Simulation summary

alpha-Al2O3 (R-3c), Y on Al's site next to interstitial H, in its lowest form at each charge
functional: HSE06
remark: not checked against measurements
formation energy relative to the unstrained crystal at -1.5% hydrostatic volume strain, charge -1, Fermi energy at the valence band edge: 445 meV
formation energy relative to the unstrained crystal at +1.5% hydrostatic volume strain, charge -1, Fermi energy at the valence band edge: -434 meV
ΔE_form (-2% biaxial strain, (001) plane, q = -1, E_F at VBM): 1106 meV
ΔE_form (+2% biaxial strain, (001) plane, q = -1, E_F at VBM): -1268 meV
formation enthalpy change of the defect in charge state -1 with uniaxial loading along [100] to -1% strain, preferred orientation, Fermi energy at the valence-band edge: 186 meV
formation enthalpy change of the defect in charge state -1 with uniaxial loading along [100] to +1% strain, preferred orientation, Fermi energy at the valence-band edge: -229 meV

wurtzite GaN (P63mc), Sn on Ga's site next to interstitial N, in its lowest form at each charge
functional: HSE06
remark: the pair may not be bound; not checked against measurements
formation energy relative to the unstrained crystal at -1.5% hydrostatic volume strain, charge +2, Fermi energy at the valence band edge: 377 meV
formation energy relative to the unstrained crystal at +1.5% hydrostatic volume strain, charge +2, Fermi energy at the valence band edge: -365 meV
ΔE_form (-2% biaxial strain, (001) plane, q = +2, E_F at VBM): 1012 meV
ΔE_form (+2% biaxial strain, (001) plane, q = +2, E_F at VBM): -694 meV
formation enthalpy change of the defect in charge state +2 with uniaxial loading along [100] to -1% strain, preferred orientation, Fermi energy at the valence-band edge: 193 meV
formation enthalpy change of the defect in charge state +2 with uniaxial loading along [100] to +1% strain, preferred orientation, Fermi energy at the valence-band edge: -120 meV

aluminum nitride, complex of a substitutional zirconium impurity at the aluminum site and a substitutional zirconium impurity at the aluminum site, in its lowest form at each charge
functional: HSE06
remark: not checked against measurements
formation energy relative to the unstrained crystal at -1.5% hydrostatic volume strain, charge -1, Fermi energy at the valence band edge: 375 meV
formation energy relative to the unstrained crystal at +1.5% hydrostatic volume strain, charge -1, Fermi energy at the valence band edge: -367 meV
ΔE_form (-2% biaxial strain, (001) plane, q = -1, E_F at VBM): 1356 meV
ΔE_form (+2% biaxial strain, (001) plane, q = -1, E_F at VBM): -1315 meV
formation enthalpy change of the defect in charge state -1 with uniaxial loading along [100] to -1% strain, preferred orientation, Fermi energy at the valence-band edge: 222 meV
formation enthalpy change of the defect in charge state -1 with uniaxial loading along [100] to +1% strain, preferred orientation, Fermi energy at the valence-band edge: -275 meV

4H-silicon carbide, complex of a substitutional gallium impurity at the silicon site and a substitutional phosphorus impurity at the carbon site, in its lowest form at each charge
functional: HSE06
remark: not checked against measurements
change in defect formation energy at -1.5% volumetric strain under hydrostatic deformation, charge state 0: 341 meV
change in defect formation energy at +1.5% volumetric strain under hydrostatic deformation, charge state 0: -332 meV
formation energy at -2% (001) biaxial strain relative to the unstrained crystal, q = 0: 814 meV
formation energy at +2% (001) biaxial strain relative to the unstrained crystal, q = 0: -773 meV
formation energy at -1% strain under [100] uniaxial stress relative to the unstrained crystal, charge state 0, energetically most favourable orientation: 150 meV
formation energy at +1% strain under [100] uniaxial stress relative to the unstrained crystal, charge state 0, energetically most favourable orientation: -170 meV